First-principles data

crystal & symmetry & system & functional & remark & result \\
\hline
Sr3SeTe2 & P-3m1 & - & LDA & - & average electron effective mass 0.36 m₀ \\
LaZrPd2Sb2 & P-3m1 & - & r2SCAN & - & frequency of the lowest Γ-point optical mode (negative values denote imaginary frequencies) 38.71 cm⁻¹ \\
Fr2PI5 & I4mm & - & LDA+SOC & doubtful: it includes the strain energy of another functional's geometry & E_form -1.1 eV atom⁻¹ \\
LaSeCl & F-43m & - & vdW-DF-C09 & - & frequency of the lowest Γ-point optical mode (negative values denote imaginary frequencies) 137.2 cm⁻¹ \\
Zr2Mo2CN3 & Cmmm & - & PBEsol+SOC & - & calculated band gap 0.0 eV \\
Al7P2As3Sb2 & R3m & - & PBEsol & doubtful: the gap is so narrow that the bands may be inverted & average electron effective mass 0.33 m₀ \\
Sc3Ir2Ag & Cmmm & - & r2SCAN & - & electron-phonon resistivity at 300 K 11 μΩ·cm \\
MgTl2SiSe4 & I-42m & biaxially strained by +1% in the (001) plane & PBEsol & - & strain energy Es 0.912 meV atom⁻¹; mean biaxial stress (tension positive) 0.560 GPa \\
CdPbPAs & I212121 & - & PBEsol & - & volume per atom 28 Å³ per atom \\
SrHfPd2 & P4/mmm & - & OFR2 & - & volume per atom 21 Å³ per atom \\
CsZnBiF6 & P312 & - & PBEsol & - & polycrystalline shear modulus in the Voigt-Reuss-Hill approximation 7.93 GPa; E_Hill 21.62 GPa; elastic stiffness constant C11 50.31 GPa; elastic stiffness constant C12 36.87 GPa; elastic stiffness constant C13 16.35 GPa \\
Ba3Lu4O9 & R-3 & - & AM05 & doubtful: it includes the strain energy of another functional's geometry & E_form -3.3 eV atom⁻¹ \\
K2ThBr6 & P-31m & - & PET-OMat-S+D3(BJ) (machine-learned potential) & - & volume per atom 39 Å³ per atom \\
Mn2FeC6As6 & P-31m & - & PBEsol & - & net spin moment 0.7 Bohr magnetons per atom \\
Ba3GeSe5 & I4/mcm & - & PBEsol & without LO-TO splitting & highest Γ-point phonon frequency 296 cm⁻¹ \\
Pt2NiGa & P4/mmm & - & HSE12s & doubtful & volume per atom 14 Å³ per atom \\